DFT results

With r²SCAN, we obtain for Nb₇Ir₂₂Zn₇ [Pmmm, no. 47] a calculated density of 16.91 g/cm^3, an E_compound − E_competing phases of 49 meV/atom, an E_coh of 6.42 eV per atom and a DOS(E_F) of 0.34 per eV per atom.

With r²SCAN, we obtain for Ag₂ZnGeS₄ [Pc, no. 7] a high-frequency dielectric constant ε_∞ (r2SCAN) of 6.32.

Calculations on a (010)-oriented Na₂SiS₃ surface [Cmc2₁, no. 36] with r²SCAN yield a surface energy of 0.32 J m-2.

Calculations on Cu(HSO4)2 [P21/c] with r2SCAN+U+rVV10 yield a calculated density of 3.06 g/cm^3.

With GGA-PBEsol, we obtain for a (111)-oriented perovskite lanthanum rhodium oxide surface (remark: may be polar) a surface energy of 1.57 J m-2.

Calculations on a (21-34)-oriented Y₃InO₆ surface [R-3, no. 148] with r²SCAN yield a surface energy of 1.33 J m-2.

Calculations on a (001)-oriented Cu₄As₇TeO₂₄ surface [C2, no. 5] (slab: large) with RPBE (remark: relaxed again to a volume 10% larger than its try's) yield an E_ads(O) from RPBE of 3.52 eV, a ΔE_ads(OOH) at the RPBE level of 3.82 eV and an energy of adsorption of O minus that of OOH using the Hammer–Hansen–Nørskov revised PBE (RPBE) functional of -0.29 eV.

With r²SCAN, we obtain for PrRuSi [P4/nmm, no. 129] a bulk modulus of 79 GPa.